DFT results

We ran r2SCAN+rVV10 on calcium- and titanium-codoped wurtzite AlN, with 16.7% and 16.7% of cation sites occupied, respectively (film orientation (0001), -3% biaxial strain, Al32Ca8Ti8N48 simulation cell, one quasi-random structure) and found that its (Z*_11 + Z*_22)/2 of N, mean, with axis 3 along c is -2.71 e and its mean Z*_33 of N (3 ∥ c) is -2.81 e.

When SiI3CH3_ads → SiI2CH3_ads + I_ads on silicon-terminated NbSi2(10-12) is calculated with RPBE//rev-vdW-DF2 (remark: not checked against measurements; an adsorbed state has a lower form, perhaps behind a barrier), the ΔE_r (each adsorbed species calculated separately) is -1.14 eV.

We ran hybrid DFT (HSE06) on an arsenic-for-copper substitution in cuprite Cu2O (remark: spin-orbit coupling matters here, and is left out; a charge may not be stable) and found that its E(−/2−) - E_VBM is 1.80 eV and its E_CBM - E(−/2−) is 0.23 eV.

When the reaction [Ni(C6H5N3)(H2O)5]²⁺ ⇌ [Ni(C6H4N3)(H2O)5]⁺ + H⁺ in aqueous solution (ligand, in any protonation state: benzotriazole) is calculated with PBE0-D3(BJ)/SMD//B3LYP-D4 with no outer waters and a literature proton hydration energy (remark: the same calculation in ωB97M-V/SMD missed its lab check; the method's mean absolute error on like measurements is 4.1 log units), the pK_a at 25 °C is 7.2.

When the decomposition of surface-bound CHF2 to surface-bound CF2 and hydrogen adatom on Ir(211) is calculated with RPBE//rev-vdW-DF2 (remark: the saddle is mainly another motion than the bond's breaking), the forward activation barrier from the adsorbed reactant is 0.19 eV.

When Cl substituting for Co at the Σ11 (113)[1-10] symmetric tilt grain boundary in fluorite CoSi2 (2.13 solute atoms per nm²) is calculated with r2SCAN + Landauer transport (remark: this method missed its lab check on pure metals' clean boundaries; the solute changed the boundary's structure), the added area-specific resistance vs. the undoped boundary is 1.07 fΩ m², the specific resistance is 3.03 fΩ m², the mean electron reflection probability is 70.9 % and the conductance per area from the Landauer formula is 0.2338 ×10¹⁵ S/m².

We ran DFT-PBEsol on Hf-doped wurtzite GaN with Hf on 6.25% of cation sites and charge-compensating vacancies on 2.08% of cation sites (fully relaxed, single Ga44Hf3N48 SQS, single domain) (remark: not checked against measurements) and found that its elastic stiffness constant C11 is 312 GPa, its elastic stiffness constant C12 is 126 GPa, its elastic stiffness constant C13 is 95 GPa, its elastic stiffness constant C33 is 331 GPa and its elastic stiffness constant C44 is 82 GPa.

When scission of surface-bound CHCHCHCCH into surface-bound CHCHCCH and CH on the Al termination of θ-CuAl2(001) is calculated with harmonic transition-state theory on rev-vdW-DF2 (remark: this method missed its lab check on barriers), the log10(k_f/s⁻¹) at 200 °C is 0.4, the log10(k_f/s⁻¹) at 300 °C is 2.6, the log10(k_f/s⁻¹) at 400 °C is 4.1 and the log10 of the backward rate constant in site⁻¹ s⁻¹ at 300 °C and unit coverages is 2.8.

We ran scalar-relativistic Hartree-Fock on the isolated neutral V–As diatomic system (collision: head-on, energy: CM frame, electronic state: lowest found) (remark: not checked against measurements) and found that its internuclear separation at closest approach for E = 3 eV is 1.879 angstrom, its internuclear separation at closest approach for E = 10 eV is 1.594 angstrom, its internuclear separation at closest approach for E = 30 eV is 1.309 angstrom, its internuclear separation at closest approach for E = 100 eV is 1.028 angstrom, its internuclear separation at closest approach for E = 300 eV is 0.777 angstrom and its internuclear separation at closest approach for E = 1000 eV is 0.538 angstrom.

We ran transition-state theory on HSE06-D3(BJ)//r2SCAN+rVV10 on the reaction O-H* + MoO2Cl2 → O-MoO2Cl* + HCl at a full inhibitor layer of ethanol (bound by EtOH + OH* → C2H5O* + H2O; 5.4 per nm²) on non-crystalline Al2O3 with 7.2 surface OH groups per square nanometer (1.11 nm² surface unit cell, gas-phase pressure of 10 Pa) (remark: not checked against measurements; one patch of a glass that a learned potential made; the slab has a lower form; with estimated vibrations) and found that its log10 of the first-order rate constant for reaction of the adsorbed species, in s⁻¹, at 400 °C is 8.7.

When a platinum–tin defect pair (Pt_Si–Sn_Si) in Si (overall spin moment 0 μB when the defect charge is +2, 1 μB when it is +1) is calculated with HISS (remark: the carrier changes its orbital on the way; from an extrapolated curve; such barriers missed their lab check, and real ones can be far lower), the height of the crossing point above the initial-state minimum in the configuration coordinate diagram, electron capture at q = +2 is 2.20 eV.

When the reaction Zr-O-H* + Hf(NMe2)4 → Zr-O-Hf(NMe2)3* + HNMe2 (next cycle's ligand exchange; following O-H* + ZrCl4 → O-ZrCl3* + HCl and then O-ZrCl3* + H2O → O-ZrCl2(OH)* + HCl and then O-ZrCl2(OH)* + H2O → O-ZrCl(OH)2* + HCl and then O-ZrCl(OH)2* + H2O → O-Zr(OH)3* + HCl; the grafted Zr is bonded to one O and one OH of the surface) on silanol-terminated SiO2(101) in the α-cristobalite structure, α_OH = 4.9 OH/nm² (single silanols only) (cell cross-section 1.63 nm² parallel to the surface) is calculated with r2SCAN+rVV10 (remark: this method missed its lab check on barriers; a lower path may exist), the barrier height referenced to the adsorbed state is 0.15 eV, the transition-state energy relative to the separated reactants is -1.96 eV, the backward barrier from the adsorbed products is 1.03 eV and the energetic span δE, max(E_j − E_i) with state j after state i, desorption included is 1.47 eV.